Simulation summary

W3ReS4Se4 (space group P3m1), +2% biaxial strain in the (0001) plane
functional: GFN1-xTB (tight binding)
DOS near E_F (about ±0.4 eV): 0.222 states/eV per atom

Ti2HfO5 (space group No. 8)
functional: DFT (LDA)
DOS near E_F (about ±0.4 eV): 0.348 states/eV per atom